Simulation summary

- clean NiSi(010) (Pnma setting, b the shortest axis), etch step CH3Cl(g) → CH3 (on 1 Si) + Cl (on 1 Si) (CH3Cl breaking its C-Cl bond), periodic surface cell, 1.13 nm² in area: r2SCAN+rVV10 (remark: not checked against measurements; the surface is metastable, as it has a lower form) adsorption energy before reaction (negative if bound) -0.59 eV, reaction energy (from the separated reactants to the product) -3.05 eV
- Si(100)-(2×1), with one H on each dimer atom, reaction Si-H* + GaEt3 → Si-GaEt2* + C2H6 (ligand exchange on a hydrogen-ended surface), 1.18 nm² cell: RPBE//r2SCAN+rVV10 (remark: not checked against measurements) adsorption energy before reaction (negative if bound) 0.48 eV, reaction energy (from the separated reactants to the separated products) -0.63 eV, reaction energy (from the separated reactants to the adsorbed products, before desorption) -0.15 eV, desorption energy of the gaseous product -0.48 eV
- α-cristobalite SiO2(101) with 4.9 Q3 silanols (single Si-OH) per nm², reaction O-AlMe2* + N2H4 → O-AlMe(NHNH2)* + CH4 (co-reactant's ligand exchange; following O-H* + AlMe3 → O-AlMe2* + CH4; the grafted Al is bonded to one O and one OH of the surface), slab model with a 1.63 nm² lateral cell: HSE06-D3(BJ)//r2SCAN+rVV10 (remark: not checked against measurements) adsorption energy before reaction (negative if bound) -1.15 eV, reaction energy (from the separated reactants to the separated products, at the best site found) -1.39 eV, reaction energy (from the separated reactants to the adsorbed products, before desorption) -0.68 eV
- fully strained Si0.5Ge0.5(001)-(2×1) on the Si lattice, H-covered, in-plane strain −2.0%, reaction Si2H6(g) + H* → SiH3* + SiH4(g) (exchange with a surface group; the molecule's Si atom gives one of its own H atoms to the leaving group, and takes the surface's) at a surface Si atom, slab model with a 2.36 nm² lateral cell: HSE06-D3(BJ)//r2SCAN+rVV10 (remark: not checked against measurements; one random arrangement of the alloy) adsorption energy before reaction (negative if bound) -0.55 eV, reaction energy (from the separated reactants to the separated products) -0.40 eV, reaction energy (from the separated reactants to the adsorbed products, before desorption) -0.62 eV, desorption energy of the gaseous product 0.22 eV
- H/4H-SiC(0001) at a coverage of one H on every surface Si site, etch step (*C)3SiH + NF2(g) → (*C)3Si• + NHF2(g) (NF2• taking H), simulation box with 0.98 nm² in-plane area: HSE06-D3(BJ)//r2SCAN+rVV10 with a ωB97M-V cluster correction (remark: not checked against measurements; on the hexagonally stacked one of this polytype's two terraces) adsorption energy before reaction (negative if bound) -0.10 eV, reaction energy (from the separated reactants to the separated products) 0.75 eV, reaction energy (from the separated reactants to the adsorbed products, before desorption) 0.58 eV, desorption energy of the gaseous product 0.17 eV
- amorphous Si3N4 surface bearing 4.3 fluorine atoms and 4.3 NH groups per square nanometer, etch step (*N)SiF3 + HCl(g) → *NH + SiClF3(g) (HCl breaking the last Si-N back bond; once the site has reacted with 2 HF), reaction site: Si, initial bonds to F: 1.57, 1.57 and 1.58 Å, to N: 1.68 Å, bond broken: 1.68 Å, cell area: 1.16 nm²: HSE06-D3(BJ)//r2SCAN+rVV10 (remark: not checked against measurements; one patch of a glass that a learned potential made; one site of one small amorphous model; the reference surface relaxed to a lower form; the surface is metastable, as it has a lower form) adsorption energy before reaction (negative if bound) -0.35 eV
- hydroxylated monoclinic HfO2(-111) with 2.3×10¹⁴ cm⁻² terminal and 2.3×10¹⁴ cm⁻² bridging OH groups, reaction O-H* + Mo(NtBu)2(NMe2)2 → O-Mo(NtBu)2(NMe2)* + HNMe2 (first ligand exchange), slab model with a 1.31 nm² lateral cell: r2SCAN+rVV10 (remark: not checked against measurements) adsorption energy before reaction (negative if bound) -2.16 eV, reaction energy (from the separated reactants to the separated products) -1.45 eV, reaction energy (from the separated reactants to the separated products, at the best site found) -2.74 eV, reaction energy (from the separated reactants to the adsorbed products, before desorption) -2.37 eV, desorption energy of the gaseous product 0.92 eV
- (110)-oriented germanium in which every top surface atom carries one H atom, etch step (*Ge)(*GeH)2GeF + HCl(g) → (*Ge)(*GeH)GeClF + *GeH2 (HCl breaking the Ge-Ge chain bond), simulation box with 1.36 nm² in-plane area: HSE06-D3(BJ)//r2SCAN+rVV10 with a ωB97M-V cluster correction (remark: not checked against measurements) adsorption energy before reaction (negative if bound) -0.31 eV, reaction energy (from the separated reactants to the product) 0.33 eV
- hydroxyl-covered α-Al2O3(0001) surface bearing 15.3 bridging OH groups nm⁻², reaction O-H* + SiMe3(NHSiMe3) → O-SiMe3* + SiMe3(NH2) (first ligand exchange), slab model with a 1.37 nm² lateral cell: RPBE//r2SCAN+rVV10 (remark: not checked against measurements) adsorption energy before reaction (negative if bound) 0.43 eV, reaction energy (from the separated reactants to the separated products) 0.58 eV, reaction energy (from the separated reactants to the separated products, at the best site found) 0.44 eV, reaction energy (from the separated reactants to the adsorbed products, before desorption) 0.74 eV, desorption energy of the gaseous product -0.16 eV
- hexagonal wurtzite ZnO(0001) surface hydroxylated with 5.6 bridge-bonded OH per nm², reaction O-H* + Sn(tBu)(NMe2)3 → O-Sn(tBu)(NMe2)2* + HNMe2 (first ligand exchange), slab model with a 1.08 nm² lateral cell: HSE06-D3(BJ)//r2SCAN+rVV10 (remark: not checked against measurements; the polar slab has an unscreened field) adsorption energy before reaction (negative if bound) -1.92 eV, reaction energy (from the separated reactants to the separated products) -2.00 eV, reaction energy (from the separated reactants to the separated products, at the best site found) -2.12 eV, reaction energy (from the separated reactants to the adsorbed products, before desorption) -2.44 eV, desorption energy of the gaseous product 0.44 eV
- pristine GaAs(001) c(4×4)β, reaction Si2H6(g) → SiH3* + SiH3* (dissociative adsorption) at the two atoms of one dimer (bare As and bare As), dimer located midway along its block, lateral cell area 1.28 nm²: r2SCAN+rVV10 (remark: not checked against measurements) adsorption energy before reaction (negative if bound) -0.34 eV
- adsorbate-free α-MoO3(010), ligand transfer O* + Hacac → O-H* + acac*, which hands acac to a top Mo atom (originally bonded to 6 O), periodic surface cell, 1.29 nm² in area: rev-vdW-DF2//r2SCAN+rVV10 (remark: not checked against measurements; the slab may be too thin) adsorption energy before reaction (negative if bound) -0.32 eV, reaction energy (from the separated reactants to the product) 0.22 eV, reaction energy (from the separated reactants to the product, at the best site found) 0.03 eV